| Compound | Space group | Method | Mn quadrupolar coupling magnitude [MHz] | Frequency of the uppermost Mn NQR line [MHz] |
|---|---|---|---|---|
| As2 La1 Mn1 | I4/mmm | r2SCAN | 5.84 | 1.75 |